DFT results

Crystal & Space group & System & Theory & Remark & Result \\
\hline
Ge2SnTe4 & C2/m & - & GAM & - & density of states within about 0.2 eV of the Fermi level 0.314 states/eV per atom \\
IrPtPdSi$_3$ & P4mm & - & LAK & - & density of states within about 0.2 eV of the Fermi level 0.537 states/eV per atom \\
Zn3CuS4 & P-43m & +3% uniaxial strain along [111], other dimensions held & DFT (PBEsol) & - & density of states within about 0.2 eV of the Fermi level 0.596 states/eV per atom; energy relative to the unstrained cell 6.426 meV/atom; uniaxial stress, positive in tension 3.708 GPa \\
ordered Ta$_{0.5}$Nb$_{0.5}$Ti$_2$Mo & P-4m2 & - & DFT (r2SCAN) & - & density of states within about 0.2 eV of the Fermi level 1.750 states/eV per atom \\
AlGa$_2$ & I4/mmm & - & r2SCAN+SOC & - & density of states within about 0.2 eV of the Fermi level 0.370 states/eV per atom; mean Fermi velocity 13.09 10⁵ m/s \\
CuIr$_7$ & Fm-3m & -2% biaxial strain in the (001) plane & DFT (PBEsol) & doubtful: the average over energy may be far from the value at the Fermi level itself, and can even change the other way & density of states within about 0.2 eV of the Fermi level 1.261 states/eV per atom \\
FeCo2Ga3 & P4/mmm & +3% biaxial strain in the (001) plane & DFT (r2SCAN) & doubtful: the average over energy may be far from the value at the Fermi level itself, and can even change the other way & density of states within about 0.2 eV of the Fermi level 0.631 states/eV per atom \\
LuNi3Si2 & P6/mmm & +1% biaxial strain in the (0001) plane & MGGAC & - & density of states within about 0.2 eV of the Fermi level 0.597 states/eV per atom \\
indium monobismuthide & P4/mmm & at 4 GPa & hybrid DFT (HSE06) & - & density of states within about 0.2 eV of the Fermi level 0.474 states/eV per atom \\
Zr$_4$N$_3$ & Cmmm & +2.4% biaxial strain in the (001) plane, other dimensions held & OFR2 & - & density of states within about 0.2 eV of the Fermi level 0.436 states/eV per atom \\
Sc$_4$SbTe$_4$ & C2/m & - & DFT (r2SCAN) & - & density of states within about 0.2 eV of the Fermi level 0.325 states/eV per atom \\
arsenic(II) sulfide & Fm-3m & - & PBEsol+D3 & - & density of states within about 0.2 eV of the Fermi level 0.628 states/eV per atom; mean Fermi velocity 11.70 10⁵ m/s \\